Computed values

Within r²SCAN, Sr₃MgPt₃ [Cmcm] is found to have a main component V_zz of the EFG tensor at Mg of 3.02 ×10²¹ V/m², a quadrupole asymmetry parameter for magnesium of 0.80, an abs(C_Q) for Mg of 14.5 MHz and a maximum magnesium nuclear quadrupole resonance (NQR) frequency of 3.97 MHz.
Ba₈As₃PCl₄ [R3̄m] was studied in r2SCAN+rVV10, where its main component V_zz of the EFG tensor at As equals 3.52 ×10²¹ V/m², its quadrupole asymmetry parameter for arsenic equals 0.08, its abs(C_Q) for As equals 26.5 MHz, its maximum arsenic nuclear quadrupole resonance (NQR) frequency equals 13.2 MHz, its main component V_zz of the EFG tensor at P equals 1.43 ×10²¹ V/m² and its quadrupole asymmetry parameter for phosphorus equals 0.00.